[r2SCAN+rVV10] unsupported 8-cation-layer (011) slab cleaved from ferroelectric o-HfO2 (Pca21), polar axis c, with 2 H2O taken up on each face per 37 Å² cell (remark: not checked against measurements): mean length of the bonds from OH to its 2 coordinating metal ions at the negative polar termination = 2.17 Å, mean atoms-in-molecules (AIM) charge of OH shared by 2 cations on the negatively poled face = -0.71 e, average cation–H2O bond length for 1-fold coordinated H2O on the negative polar surface = 2.23 Å, ⟨q_Bader⟩ for H2O coordinated by 1 cation on the negative polar face = 0.03 e
[r2SCAN+rVV10] free-standing (111) slab of monoclinic (P21/c) Hf0.5Zr0.5O2 with 8 cation layers, Hf and Zr in alternate planes, with 4 H2O taken up on each face per 49 Å² cell (remark: not checked against measurements; sensitive to the arrangement of H): mean d(cation–OH) for OH bonded to 2 cations on the face with lower E_vac = 2.15 Å, atoms-in-molecules (AIM) charge averaged over OH species bonded to 2 cations on the face with the lower-lying vacuum level = -0.69 e, average bond length of H2O bonded to 1 cation on the surface with the lower vacuum level = 2.37 Å, mean q_Bader of H2O bound to 1 cation (face with lower E_vac) = 0.01 e
[r2SCAN+rVV10] slab model of the tetragonal ZrO2 (110) surface (P42/nmc, free-standing, 6 cation layers), indexed on a 3.6 × 3.6 × 5.2 Å cell, with 2 H2O taken up on each face per 26 Å² cell (remark: not checked against measurements): average M–OH bond length for surface OH coordinated to 2 cations = 2.23 Å, average Bader charge on surface OH groups coordinated to 2 metal atoms = -0.69 e